DFT results

Compound, Space group, System, Theory, Result
trigonal Mo4S4SeTe3, #156, "[11-20], [1-100] shear strain component = +4.5%", PBE, calculated band-gap energy 0.00 eV
tetragonal barium tin titanium oxide Ba2SnTiO6, #99, -, PBE, mass per unit volume 6.330 g/cm³; mean NN distance 2.158 Å; unit cell dimension a 5.782 Å; cell length c 4.215 Å; minimum nearest-neighbour distance for Sn 2.099 Å
rhombohedral iron cobalt silicide FeCoSi4, #166, -, RPBE, DOS near EF (about ±0.2 eV) 0.586 states/eV per atom
cubic O3PbZr, -, -, PBE, E_form -2.47 eV atom⁻¹